crystal, symmetry, system, theory, remark, specific surface energy [J m⁻²]
Ni2CoFe2Mn, P4/mmm, "(110)-oriented surface, 5.2 Å film", r2SCAN, doubtful: it includes the strain energy of another functional's geometry, 1.9
V5Ti, Cmmm, "(100)-oriented surface, 8.6 Å film", LDA, doubtful: it includes the strain energy of another functional's geometry, 2.6
delta-Zr3Y4O12, -, "(0001)-oriented surface, 8.8 Å film", r2SCAN, -, 1.0
RhTa, P4/nmm, "(001)-oriented surface, 11.9 Å film", HSE06, doubtful: it includes the strain energy of another functional's geometry, 3.0
Na4GaI5, C2/m, "(110) surface, 8.6 Å film", N12, doubtful: it includes the strain energy of another functional's geometry, 0.2
Ru2NiCu5, P3m1, "(11-20) surface, 5.1 Å film", HSE06, doubtful: it includes the strain energy of another functional's geometry, 2.0
KAuCdS2, P2/c, "(010) surface, 21.4 Å film", PET-OMat-S (machine-learned potential), -, 0.4
CoTa4P, P4/mcc, "(101)-oriented surface, 7.7 Å film", HSEsol, doubtful: it includes the strain energy of another functional's geometry, 3.0
CuWO4, P21/c, "(001) surface, 5.3 Å film", PBEsol, not the ground state, 0.4
PdPt4Fe5, P4/mmm, "(110)-oriented surface, 7.6 Å film", PET-OMat-S (machine-learned potential), -, 2.1
Cu2BSe3, Cmc21, "(100) surface, 5.5 Å film", PET-OMAD-S (machine-learned potential), -, 0.4
GaHf2N, R3m, "(11-20)-oriented surface, 4.8 Å film", PBEsol, -, 2.1
Mo8Ti, I4/mmm, "(110)-oriented surface, 13.3 Å film", rev-vdW-DF2, doubtful: it includes the strain energy of another functional's geometry, 3.2
GaMn4C2As, P-6m2, "(11-20)-oriented surface, 5.8 Å film", r2SCAN, doubtful: it includes the strain energy of another functional's geometry, 1.6
Zn3PdRh2, P4/mmm, "(110)-oriented surface, 8.4 Å film", r2SCAN+D3(BJ)+SOC, doubtful: it includes the strain energy of another functional's geometry, 2.2
Mo2WNb3, Cmmm, "(100)-oriented surface, 6.8 Å film", PBEsol, "doubtful: the cells may differ in a second way, such as a distortion that only some of them made, so their differences needn't come from the stated change", 3.0
Ga4CuY5, P4/mmm, "(101)-oriented surface, 13.7 Å film", PET-MAD-S 1.6 (machine-learned potential), -, 1.2
Co2CuSrF8, Cmmm, "(100)-oriented surface, 10.2 Å film", r2SCAN, -, 0.5
Pd3Ti5, P4/mmm, "(110)-oriented surface, 8.2 Å film", HSE06, doubtful: it includes the strain energy of another functional's geometry, 2.0
Ge3Se4, C2/m, "(110)-oriented surface, 3.6 Å film", HSE06, doubtful: it includes the strain energy of another functional's geometry, 0.2
SnCaBa, Pnma, "(001)-oriented surface, 4.8 Å film", PBEsol, -, 0.5
AlCs6Sb3, P2_1/m, "(010)-oriented surface, 12.9 Å film", r2SCAN, -, 0.3
MgNi3, P63/mmc, "(0001) surface, 6.2 Å film", EAM (force field), -, 1.1
SrPS4, P-1, "(110) surface, 10.8 Å film", HSE06, -, 0.0